DFT results

trigonal ordered Mg₀.₅Hg₀.₅Te in P3m1, #156 was studied in r2SCAN + spin-orbit coupling, where its spin-orbit split-off energy equals 0.72 eV, its spin splitting of the valence band equals 0.00 meV, its spin-splitting parameter α of the valence band equals 0.06 eV Å, its spin-orbit-induced spin splitting in the conduction band equals 20 meV and its spin-splitting coefficient α_CB equals 1.2 eV Å.
Within r2SCAN + spin-orbit coupling, Ba3Sr2CaS6 in C2/m is found to have a spin-orbit split-off energy of 0.12 eV, a spin splitting of the valence band of 0.00 meV, a spin-splitting parameter α of the valence band of 0.00 eV Å, a spin-orbit-induced spin splitting in the conduction band of 0.00 meV and a spin-splitting coefficient α_CB of 0.00 eV Å.
monoclinic Li₂TiSe₃ in C2/m, #12 was studied in r2SCAN + spin-orbit coupling, where its spin-orbit split-off energy equals 0.43 eV, its spin splitting of the valence band equals 0.00 meV, its spin-splitting parameter α of the valence band equals 0.00 eV Å, its spin-orbit-induced spin splitting in the conduction band equals 0.00 meV and its spin-splitting coefficient α_CB equals 0.00 eV Å.
half-Heusler LiAlSn in F-43m, #216 was studied in r2SCAN + spin-orbit coupling, where its spin-orbit split-off energy equals 0.47 eV, its spin splitting of the valence band equals 0.00 meV and its spin-orbit-induced spin splitting in the conduction band equals 0.00 meV.
tetragonal RbKUO₄ in I4mm, #107 was studied in r2SCAN + spin-orbit coupling, where its spin-orbit split-off energy equals 1.53 eV, its spin splitting of the valence band equals 0.00 meV, its spin-splitting parameter α of the valence band equals 0.06 eV Å and its spin-orbit-induced spin splitting in the conduction band equals 0.00 meV.
CuAuGa2Te4 in I-4 was studied in r2SCAN + spin-orbit coupling, where its spin-orbit split-off energy equals 0.54 eV, its spin splitting of the valence band equals 0.00 meV, its spin-splitting parameter α of the valence band equals 0.14 eV Å, its spin-orbit-induced spin splitting in the conduction band equals 0.00 meV and its spin-splitting coefficient α_CB equals 0.51 eV Å.
hexagonal antiperovskite Ba₃SbN was studied in r2SCAN + spin-orbit coupling, where its spin-orbit split-off energy equals 0.44 eV, its spin splitting of the valence band equals 0.00 meV, its spin-splitting parameter α of the valence band equals 0.00 eV Å, its spin-orbit-induced spin splitting in the conduction band equals 0.00 meV and its spin-splitting coefficient α_CB equals 0.00 eV Å.
tetragonal LiCd₂InS₄ in I-42m, #121 was studied in r2SCAN + spin-orbit coupling, where its spin-orbit split-off energy equals 0.061 eV, its spin splitting of the valence band equals 0.00 meV and its spin-orbit-induced spin splitting in the conduction band equals 0.00 meV.
LiIn2AsSe2 in I-4m2 was studied in r2SCAN + spin-orbit coupling, where its spin-orbit split-off energy equals 0.34 eV, its spin splitting of the valence band equals 0.00 meV, its spin-splitting parameter α of the valence band equals 0.15 eV Å, its spin-orbit-induced spin splitting in the conduction band equals 0.00 meV and its spin-splitting coefficient α_CB equals 0.07 eV Å.
Within r2SCAN + spin-orbit coupling, vacancy-ordered double perovskite Rb₂PdCl₆ is found to have a spin-orbit split-off energy of 0.068 eV, a spin splitting of the valence band of 0.00 meV, a spin-splitting parameter α of the valence band of 0.00 eV Å, a spin-orbit-induced spin splitting in the conduction band of 0.00 meV and a spin-splitting coefficient α_CB of 0.00 eV Å.
Cu2SiTe3 in Cc was studied in r2SCAN + spin-orbit coupling, where its spin-orbit split-off energy equals 0.49 eV, its spin splitting of the valence band equals 16 meV, its spin-splitting parameter α of the valence band equals 0.49 eV Å and its spin-orbit-induced spin splitting in the conduction band equals 66 meV.
Within r2SCAN + spin-orbit coupling, tetragonal AgCuGa₂Se₄ in I-4, #82 is found to have a spin-orbit split-off energy of 0.15 eV, a spin splitting of the valence band of 10 meV, a spin-splitting parameter α of the valence band of 0.24 eV Å, a spin-orbit-induced spin splitting in the conduction band of 0.00 meV and a spin-splitting coefficient α_CB of 0.11 eV Å.
Within r2SCAN + spin-orbit coupling, Ba2InNbO6 in Fm-3m is found to have a spin-orbit split-off energy of 0.018 eV, a spin splitting of the valence band of 0.00 meV, a spin-splitting parameter α of the valence band of 0.00 eV Å, a spin-orbit-induced spin splitting in the conduction band of 0.00 meV and a spin-splitting coefficient α_CB of 0.00 eV Å.
trigonal La₆Al₂GeS₁₄ in P3, #143 was studied in r2SCAN + spin-orbit coupling, where its spin-orbit split-off energy equals 0.14 eV, its spin splitting of the valence band equals 0.00 meV and its spin-orbit-induced spin splitting in the conduction band equals 3 meV.
Within r2SCAN + spin-orbit coupling, cubic Rb₂KAlCl₆ in Fm-3m, #225 is found to have a spin-orbit split-off energy of 0.066 eV, a spin splitting of the valence band of 0.00 meV, a spin-splitting parameter α of the valence band of 0.00 eV Å, a spin-orbit-induced spin splitting in the conduction band of 0.00 meV and a spin-splitting coefficient α_CB of 0.00 eV Å.
Within r2SCAN + spin-orbit coupling, orthorhombic BaSrCa₂S₄ in Imma, #74 is found to have a spin-orbit split-off energy of 0.11 eV, a spin splitting of the valence band of 0.00 meV, a spin-splitting parameter α of the valence band of 0.00 eV Å, a spin-orbit-induced spin splitting in the conduction band of 0.00 meV and a spin-splitting coefficient α_CB of 0.00 eV Å.